titanium atom in place of aluminum at the Σ5 [001](310) symmetric tilt grain boundary in L12 Al<sub>3</sub>Sc, solute concentration at the boundary of 1 atom/1.06 nm² | DFT (PBEsol) (remark: not checked against measurements) | Rice-Wang change in work of separation per solute atom, solute at its most stable site on either fracture surface (negative if embrittling): 0.83 eV
W at the Mo(110)/N-terminated wurtzite AlN(000-1) coincidence interface, A = 0.84 nm² per solute, coincidence lattice of 6:5 surface meshes, azimuthal rotation 19.5°, AlN strained by 1.4% and -0.6% | DFT (PBEsol) (remark: the same calculation in r2SCAN missed its lab check; an idealized interface, with no sites tried inside the AlN) | Rice-Wang strengthening energy per solute atom (positive = strengthening, negative = embrittling), solute remaining on the Mo surface: 0.01 eV
Sn at the Cu(111)/TiN(111) coincidence interface with N-terminated TiN, A = 0.66 nm² per solute, coincidence lattice of 4:3 surface meshes, azimuthal rotation 30°, TiN strained by -2.4% and -2.4% | DFT (PBEsol) (remark: the same calculation in r2SCAN missed its lab check; an idealized interface, with no sites tried inside the TiN) | ΔW<sub>sep</sub> per solute atom (Rice-Wang), solute on the TiN fracture surface, negative for embrittlement: -2.64 eV
interstitial O at the metastable form of the coincidence interface of Al-terminated θ-CuAl2(001) with Ta-terminated WC-type TaN(0001), A = 1.08 nm² per solute, coincidence lattice of 3:15 surface meshes, azimuthal rotation 15°, TaN strained by 0.1% and -3.7% | DFT (r2SCAN) (remark: this method missed its lab check; an idealized interface, with no sites tried inside the TaN; the clean interface may be only metastable; the host has moments that may be an artifact; the conductor would break within itself first; the fracture surfaces are metastable) | ΔW<sub>sep</sub> per solute atom (Rice-Wang), solute on the TaN fracture surface, negative for embrittlement: -1.02 eV | change in work of separation per unit area, solute on the TaN fracture surface: -0.15 J/m2
K segregated at the Σ7 (321)[-111] symmetric tilt grain boundary in fcc Au, solute concentration at the boundary of 1 atom/0.95 nm² | DFT (PBEsol) (remark: only its sign in r2SCAN was checked against measurements) | Rice-Wang change in work of separation per solute atom, solute at its most stable site on either fracture surface (negative if embrittling): -2.12 eV
Si solute atom at the Σ3 (111) symmetric tilt grain boundary about [1-10] in fcc Al, solute concentration at the boundary of 1 atom/0.83 nm² | DFT (PBEsol) (remark: only its sign in r2SCAN was checked against measurements) | Rice-Wang change in work of separation per solute atom, solute at its most stable site on either fracture surface (negative if embrittling): -0.04 eV
sulfur at the Mo(110)//bcc Ta(110) coincidence interphase boundary, Γ = 1/0.63 atoms/nm², 9:8 interface supercell, twisted by 19.5°, Ta lattice strained 1.1% and 1.1% | RPBE (remark: the same calculation in r2SCAN missed its lab check; an idealized interface, with no sites tried inside the Ta; an atom of the conductor has entered the other material) | Rice-Wang strengthening energy per solute atom (positive = strengthening, negative = embrittling), solute remaining on the Ta surface: -3.64 eV
Cl substituting for Co at the coincidence interface of B20 CoSi(001) with two sheets of graphene, a single solute atom per 0.77 nm², 4:15 in-plane cell ratio, misoriented by 15°, graphene strained 0.8%/-3% | RPBE+D4 (remark: the same calculation in r2SCAN missed its lab check; an idealized interface, with no sites tried inside the graphene; the interface was relaxed in a higher electronic state; the host has moments that may be an artifact) | ΔW<sub>sep</sub> per solute atom (Rice-Wang), solute on the CoSi fracture surface, negative for embrittlement: -1.69 eV
Cu at the coincidence interface of Rh(111) with Ti-terminated TiN(111), one solute atom per 1.00 nm², matched at 16:13 surface cells, rotated by 13.9°, TiN strained by -0.4% and -0.4% | DFT (r2SCAN) (remark: this method missed its lab check; an idealized interface, with no sites tried inside the TiN; the conductor would break within itself first) | ΔW<sub>sep</sub> per solute atom (Rice-Wang), solute on the TiN fracture surface, negative for embrittlement: 0.15 eV | change in work of separation per unit area, solute on the TiN fracture surface: 0.02 J/m2
interfacial N in the Ru(0001)/Ti-TiN(111) coincidence interface (Ti-terminated TiN), A = 1.01 nm² per solute, coincidence lattice of 16:13 surface meshes, azimuthal rotation 13.9°, TiN strained by 0.3% and 0.3% | DFT (r2SCAN) (remark: this method missed its lab check; an idealized interface, with no sites tried inside the TiN; the conductor would break within itself first) | ΔW<sub>sep</sub> per solute atom (Rice-Wang), solute on the TiN fracture surface, negative for embrittlement: -1.49 eV | change in work of separation per unit area, solute on the TiN fracture surface: -0.24 J/m2
Co at the coincidence interface of Ru(0001) with N-terminated WC-type TaN(0001), one solute atom per 1.01 nm², matched at 16:13 surface cells, rotated by 13.9°, TaN strained by 2.2% and 2.2% | RPBE (remark: the same calculation in r2SCAN missed its lab check; an idealized interface, with no sites tried inside the TaN; the fracture surfaces are metastable) | ΔW<sub>sep</sub> per solute atom (Rice-Wang), solute on the TaN fracture surface, negative for embrittlement: 0.23 eV
S substituting for Si at the coincidence interface of tetragonal MoSi2(110) with N-terminated wurtzite AlN(000-1), A = 0.71 nm² per solute, coincidence lattice of 4:9 surface meshes, azimuthal rotation 0.1°, AlN strained by -2.8% and -3.1% | DFT (PBEsol) (remark: the same calculation in r2SCAN missed its lab check; an idealized interface, with no sites tried inside the AlN; the conductor would break within itself first; the fracture surfaces are metastable) | ΔW<sub>sep</sub> per solute atom (Rice-Wang), solute on the MoSi<sub>2</sub> fracture surface, negative for embrittlement: -2.02 eV
As substituting for Si at the coincidence interface of B20 CoSi(001) with Ta-terminated WC-type TaN(0001), A = 1.54 nm² per solute, coincidence lattice of 8:21 surface meshes, azimuthal rotation 0°, TaN strained by -0.5% and -1.5% | RPBE (remark: the same calculation in r2SCAN missed its lab check; an idealized interface, with no sites tried inside the TaN; the interface was relaxed in a higher electronic state; the host has moments that may be an artifact; the conductor would break within itself first) | ΔW<sub>sep</sub> per solute atom (Rice-Wang), solute on the CoSi fracture surface, negative for embrittlement: -0.99 eV
Ta segregated at the Σ5 (210)[001] symmetric tilt grain boundary in fcc Rh, solute concentration at the boundary of 1 atom/0.81 nm² | DFT (r2SCAN) (remark: only its sign was checked against measurements; the host has moments that may be an artifact) | Rice-Wang change in work of separation per solute atom, solute at its most stable site on either fracture surface (negative if embrittling): -0.21 eV | change in the Griffith work of interfacial separation due to the solute (most stable site on either fracture surface): -0.04 J/m2
Σ3 (112)[1-10] symmetric tilt CSL boundary in CsCl-type NiAl with Al substituted by Mn, solute concentration at the boundary of 1 atom/0.80 nm² | RPBE (remark: not checked against measurements) | Rice-Wang change in work of separation per solute atom, solute at its most stable site on either fracture surface (negative if embrittling): 0.11 eV
Zn impurity at the (10-12) symmetric tilt boundary with [1-210] tilt axis in hexagonal close-packed Ru, solute concentration at the boundary of 1 atom/0.69 nm² | RPBE (remark: only its sign in r2SCAN was checked against measurements) | Rice-Wang change in work of separation per solute atom, solute at its most stable site on either fracture surface (negative if embrittling): -1.22 eV
interstitial B at the metastable form of the coincidence interface of Si-terminated NiSi2(111) with O-terminated α-quartz SiO2(0001), A = 0.88 nm² per solute, coincidence lattice of 7:4 surface meshes, azimuthal rotation 19.1°, SiO<sub>2</sub> strained by 2.4% and 2.4% | DFT (PBEsol) (remark: the same calculation in r2SCAN missed its lab check; an idealized interface, with no sites tried inside the SiO2; the partner has distorted; the clean interface may be only metastable; the conductor would break within itself first; the fracture surfaces are metastable; the bare oxygen-rich face may have a lower form) | ΔW<sub>sep</sub> per solute atom (Rice-Wang), solute on the NiSi<sub>2</sub> fracture surface, negative for embrittlement: -0.01 eV
C at the coincidence interface of Ir(111) with Ti-terminated TiN(111), one solute atom per 1.02 nm², matched at 16:13 surface cells, rotated by 13.9°, TiN strained by 0.8% and 0.8% | DFT (PBEsol) (remark: the same calculation in r2SCAN missed its lab check; an idealized interface, with no sites tried inside the TiN; the conductor would break within itself first) | Rice-Wang strengthening energy per solute atom (positive = strengthening, negative = embrittling), solute remaining on the Ir surface: -0.03 eV
F at the Σ5 (310)[001] symmetric tilt grain boundary in bcc W, one solute atom per 0.79 nm² | DFT (PBEsol) (remark: only its sign in r2SCAN was checked against measurements) | Rice-Wang change in cleavage work per impurity atom (negative when embrittling), impurity left in place on cleavage: -3.95 eV
interstitial F at the coincidence interface of tetragonal MoSi2(110) with N-terminated TiN(111), one solute atom per 0.71 nm², matched at 4:9 surface cells, rotated by 0.1°, TiN strained by 0.9% and 0.6% | DFT (r2SCAN) (remark: this method missed its lab check; an idealized interface, with no sites tried inside the TiN; the fracture surfaces are metastable) | ΔW<sub>sep</sub> per solute atom (Rice-Wang), solute on the TiN fracture surface, negative for embrittlement: -1.02 eV | change in work of separation per unit area, solute on the TiN fracture surface: -0.23 J/m2
(110) twin boundary in MnP-type NiSi with interstitial F, solute concentration at the boundary of 1 atom/0.68 nm² | DFT (r2SCAN) (remark: not checked against measurements; the fracture surfaces are metastable) | Rice-Wang change in work of separation per solute atom, solute at its most stable site on either fracture surface (negative if embrittling): -4.06 eV | change in the Griffith work of interfacial separation due to the solute (most stable site on either fracture surface): -0.96 J/m2 | FS segregation energy of the solute from an interstitial site in bulk NiSi, minimum-energy site on either fracture surface (negative = bound): -4.91 eV
Ag at the coincidence interface of Cu(111) with O-terminated α-quartz SiO2(0001), one solute atom per 0.66 nm², matched at 4:1 surface cells, rotated by 0°, SiO2 strained by 2.8% and 2.8% | RPBE (remark: the same calculation in r2SCAN missed its lab check; an idealized interface, with no sites tried inside the SiO2; the conductor would break within itself first; the bare oxygen-rich face may have a lower form) | Rice-Wang strengthening energy per solute atom (positive = strengthening, negative = embrittling), solute remaining on the Cu surface: -0.60 eV
Cl substituting for Mo at the (211) twin boundary in C11b MoSi2, one solute atom per 0.85 nm² | DFT (PBEsol) (remark: not checked against measurements) | Rice-Wang change in work of separation per solute atom, solute at its most stable site on either fracture surface (negative if embrittling): -4.70 eV
Co at the Rh/TaN coincidence phase boundary, (111) plane of Rh against the Ta-terminated (0001) plane of WC-type TaN, A = 1.00 nm² per solute, coincidence lattice of 16:13 surface meshes, azimuthal rotation 13.9°, TaN strained by 1.5% and 1.5% | DFT (r2SCAN) (remark: this method missed its lab check; an idealized interface, with no sites tried inside the TaN; the host has moments that may be an artifact; the conductor would break within itself first) | ΔW<sub>sep</sub> per solute atom (Rice-Wang), solute on the TaN fracture surface, negative for embrittlement: -0.19 eV | change in work of separation per unit area, solute on the TaN fracture surface: -0.03 J/m2
substitutional Sn on Si sites at the Σ11 (113)[1-10] symmetric tilt grain boundary of fluorite-type CoSi<sub>2</sub>, solute concentration at the boundary of 1 atom/0.94 nm² | RPBE (remark: not checked against measurements; the fracture surfaces are metastable) | Rice-Wang change in work of separation per solute atom, solute at its most stable site on either fracture surface (negative if embrittling): -1.40 eV
S substituting for Al at the coincidence interface of Al-terminated θ-CuAl2(001) with Ti(0001), one solute atom per 1.08 nm², matched at 3:15 surface cells, rotated by 15°, Ti strained by 0.1% and -3.6% | DFT (r2SCAN) (remark: this method missed its lab check; an idealized interface, with no sites tried inside the Ti; the partner has distorted; a lower, rearranged form isn't counted; the host has moments that may be an artifact; the interface was relaxed in a higher electronic state; the conductor would break within itself first) | ΔW<sub>sep</sub> per solute atom (Rice-Wang), solute on the CuAl<sub>2</sub> fracture surface, negative for embrittlement: -0.26 eV | change in work of separation per unit area, solute on the CuAl<sub>2</sub> fracture surface: -0.04 J/m2
N at the Σ13 (320)[001] symmetric tilt grain boundary in fcc Cu, solute concentration at the boundary of 1 atom/0.69 nm² | DFT (PBEsol) (remark: only its sign in r2SCAN was checked against measurements) | Rice-Wang change in cleavage work per impurity atom (negative when embrittling), impurity left in place on cleavage: -0.30 eV
O segregated at the Σ9 (221)[1-10] symmetric tilt grain boundary in bcc Mo, solute concentration at the boundary of 1 atom/0.89 nm² | DFT (r2SCAN) (remark: only its sign was checked against measurements) | Rice-Wang change in work of separation per solute atom, solute at its most stable site on either fracture surface (negative if embrittling): -1.13 eV | change in the Griffith work of interfacial separation due to the solute (most stable site on either fracture surface): -0.20 J/m2
Co at the Cu/TaN coincidence phase boundary, (111) plane of Cu against the Ta-terminated (0001) plane of WC-type TaN, A = 0.66 nm² per solute, coincidence lattice of 4:3 surface meshes, azimuthal rotation 30°, TaN strained by -0.6% and -0.6% | RPBE (remark: the same calculation in r2SCAN missed its lab check; an idealized interface, with no sites tried inside the TaN; the conductor would break within itself first) | ΔW<sub>sep</sub> per solute atom (Rice-Wang), solute on the TaN fracture surface, negative for embrittlement: -0.27 eV
interstitial H at the coincidence interface of B20 CoSi(001) with bcc Ta(110), one solute atom per 1.15 nm², matched at 6:15 surface cells, rotated by 1°, Ta strained by 2.7% and -3.2% | RPBE (remark: the same calculation in r2SCAN missed its lab check; an idealized interface, with no sites tried inside the Ta; the interface was relaxed in a higher electronic state; the host has moments that may be an artifact; the conductor would break within itself first) | ΔW<sub>sep</sub> per solute atom (Rice-Wang), solute on the CoSi fracture surface, negative for embrittlement: 0.16 eV
W-site Cl at the symmetric tilt grain boundary with (114) boundary plane and [1-10] tilt axis in C11b WSi<sub>2</sub>, solute concentration at the boundary of 1 atom/0.82 nm² | DFT (r2SCAN) (remark: not checked against measurements) | Rice-Wang change in work of separation per solute atom, solute at its most stable site on either fracture surface (negative if embrittling): -5.03 eV | change in the Griffith work of interfacial separation due to the solute (most stable site on either fracture surface): -0.99 J/m2 | surface binding energy of the solute with respect to a substitutional site in bulk WSi<sub>2</sub>, most stable site on either fracture surface, negative for binding: -7.38 eV
Ag at the coincidence interface of Mo(110) with Al-terminated α-Al2O3(0001), one solute atom per 0.77 nm², matched at 11:4 surface cells, rotated by 7.1°, Al2O3 strained by 2.4% and -3.9% | DFT (PBEsol) (remark: the same calculation in r2SCAN missed its lab check; an idealized interface, with no sites tried inside the Al2O3; the cell's two interfaces act on each other across the thin layer) | Rice-Wang strengthening energy per solute atom (positive = strengthening, negative = embrittling), solute remaining on the Mo surface: -1.41 eV